Mg2CdHf3N6 (P31m); DFT-LDA (remark: doubtful: it includes the strain energy of another functional's geometry); mixing energy relative to MgHfN2 and CdHfN2 in the P3m1 structure -5.233 meV/atom